Simulation summary

Pb$_4$ZnSe$_4$Te (P3m1)
functional: DFT (PBEsol)
ΔH$_f$: -0.49 eV/atom

LuPt$_3$Ge (P4mm)
functional: DFT (PBEsol)
ΔH$_f$: -0.87 eV/atom